Computed values

When titanium selenide (TiSe5) (Cmcm, #63) is calculated with r2SCAN+D3(BJ), the formation energy is -0.6 eV/atom.
When Cs2LiAlH6 (Fm-3m) is calculated with hybrid DFT (HSE06), the formation energy is -0.2 eV/atom.
We ran N12 on Pt3Cu intermetallic (R-3m, #166) (remark: doubtful: it includes the strain energy of another functional's geometry) and found that its formation energy is -0.1 eV/atom.
When vanadium ruthenium silicide (V5Ru6Si) (Cmmm, #65) is calculated with DFT (r2SCAN), the formation energy is -0.4 eV/atom.
We ran PET-OMAD-S+D3(BJ) (machine-learned potential) on Bi3Sb3S4Te5 (P1) and found that its formation energy is -0.3 eV/atom.
When Ni4Hf3Ge2Si2 (Immm, #71) is calculated with DFT (r2SCAN), the formation energy is -0.8 eV/atom.
When lanthanum yttrium antimonide (La5YSb6) (C2/m, #12) is calculated with r2SCAN+SOC (remark: doubtful: it includes the strain energy of another functional's geometry), the formation energy is -1.5 eV/atom.
We ran DFT (r2SCAN) on manganese palladium sulfide (MnPdS2) (R-3m, #166) and found that its formation energy is -0.6 eV/atom.
We ran AM05 on vanadium nitride (V4N5) (I4/m, #87) (remark: doubtful: it includes the strain energy of another functional's geometry) and found that its formation energy is -1.3 eV/atom.
We ran r2SCAN+rVV10 on Ni4Ca3Si4N3 (I4/mmm, #139) and found that its formation energy is -1.0 eV/atom.
We ran PET-OMat-S (machine-learned potential) on FeGa intermetallic (R-3m, #166) and found that its formation energy is -0.1 eV/atom.
We ran DFT (r2SCAN) on francium potassium chloride (Fr3KCl4) (Cmmm, #65) and found that its formation energy is -2.1 eV/atom.
When Ga2AlIn3As3Sb3 (P31m, #157) is calculated with vdW-DF2, the formation energy is -0.2 eV/atom.
When bismuth gallium tin telluride (BiGaSnTe) (R3m, #160) is calculated with r2SCAN+D3(BJ), the formation energy is -0.1 eV/atom.
When calcium zirconium vanadium oxide (CaZrV2O8) (I-4m2, #119) is calculated with hybrid DFT (HSE06), the formation energy is -2.9 eV/atom.
When scandium zinc cadmium silicide (Sc6Zn2Cd3Si) (Amm2, #38) is calculated with DFT (LDA) (remark: doubtful: it includes the strain energy of another functional's geometry), the formation energy is -0.4 eV/atom.
When Sc3Zn4Al2 intermetallic (C2/m, #12) is calculated with DFT (r2SCAN), the formation energy is -0.5 eV/atom.
We ran hybrid DFT (HSE06) on Sr6AsPSb2 (Pmm2, #25) and found that its formation energy is -1.2 eV/atom.
We ran DFT (LDA) on a free-standing 2D crystal of vanadium chromium sulfide (V2CrS6) (C2/m, #12) (1-layer slab) (remark: doubtful: it includes the strain energy of another functional's geometry) and found that its formation energy is -0.9 eV/atom.
When FeMn3ScLuC4 (C2, #5) is calculated with DFT (r2SCAN), the formation energy is -0.3 eV/atom.
When Hg3CdSTe3 (Amm2, #38) is calculated with DFT (r2SCAN), the formation energy is -0.3 eV/atom.
When MgPt2Zn2Ga2 (R-3m) is calculated with BEEF-vdW (remark: doubtful: it includes the strain energy of another functional's geometry), the formation energy is -0.5 eV/atom.
We ran SOGGA on Mg6Ga5N (R-3c) (remark: doubtful: it includes the strain energy of another functional's geometry) and found that its formation energy is -0.2 eV/atom.
We ran r2SCAN+D3(BJ)-ATM on YAlCO (R-3m) and found that its formation energy is -1.9 eV/atom.